Computed values

monoclinic hafnium dioxide (P21/c, #14), nearest-neighbor H_i–Ba_Hf pair; hybrid DFT (HSE06); binding energy (energy cost of separating the pair) for (Ba_Hf-H_i)^{-} formed from Ba_Hf^{2-} + H_i^{+} 0.82 eV; binding energy (energy cost of separating the pair) for (Ba_Hf-H_i)^{3-} formed from Ba_Hf^{2-} + H_i^{-} 0.23 eV
monoclinic ZrO2 (P21/c), Ga on Zr's site next to Si on Zr's site; hybrid DFT (HSE06) (remark: the host may rearrange around Ga_Zr–Si_Zr(+2); the host may rearrange around Ga_Zr(+1)); binding energy (energy cost of separating the pair) for (Ga_Zr-Si_Zr)^{2+} formed from Ga_Zr^{+} + Si_Zr^{+} 0.65 eV